r2SCAN+D3(BJ) run on SbSeO [C2, no. 5], two-dimensional structure, 3L finished: electron affinity (EA) = 3.59 eV
DFT-LDA run on RbZnP(11-20) slab [P-6m2, no. 187], d_slab = 10.1 Å finished: electron affinity (EA) = 2.56 eV
DFT (PBEsol) run on Cd4ZnS4Se(11-20) slab [R3m, no. 160], d_slab = 4.1 Å finished: electron affinity (EA) = 3.81 eV
r2SCAN+rVV10 run on GaPbIO6(11-20) slab [P312, no. 149], d_slab = 7.8 Å finished: electron affinity (EA) = 5.18 eV
DFT (PBEsol) run on SrCaTe4(100) slab [P4/nbm, no. 125], d_slab = 3.4 Å finished: electron affinity (EA) = 3.85 eV
HSE06 hybrid DFT run on SrAu2SnS4(100) slab [I222, no. 23], d_slab = 6.5 Å finished: electron affinity (EA) = 3.28 eV
r2SCAN meta-GGA run on SrCu2SiS4(100) slab [I-42m, no. 121], d_slab = 15.3 Å finished: electron affinity (EA) = 3.18 eV
HSE06 hybrid DFT run on Hf2TiS4Se2, two-dimensional structure finished: electron affinity (EA) = 5.22 eV
PBEsol+D3(BJ) run on Sr2SiO4 [Fddd], (001) surface, 12.9 Å film finished: electron affinity (EA) = 1.96 eV
rSCAN run on hexagonal lanthanum(III) oxide(10-11) slab, d_slab = 11.8 Å finished: electron affinity (EA) = 0.95 eV; vs lab value: La2O3 (P-3m1): electron affinity = 1.9 eV
SCAN run on Sr2Sc2O5(110) slab [C2/m, no. 12], d_slab = 7.7 Å finished: electron affinity (EA) = 0.77 eV
vdW-DF3-opt2 run on Hf2ZrS2Se4 [C2/m, no. 12], two-dimensional structure, 2L finished: electron affinity (EA) = 5.35 eV